First-principles data

InAlO3 [No. 161] (-1.5% biaxial strain in the (0001) plane, other dimensions held) was studied in SCAN, where its mean electron mass equals 0.33 electron masses.
Ba3FeSn2O9 [No. 164] (+1.6% uniaxial strain along [11-20]) was studied in DFT-PBEsol, where its density of states within about 0.4 eV of the Fermi level equals 0.158 states/eV per atom, its spin polarisation near the Fermi level equals 16.48 %, its largest spin moment on one atom equals 3.164 μB, its energy relative to the unstrained cell equals 2.033 meV/atom and its uniaxial stress, positive in tension equals 3.227 GPa.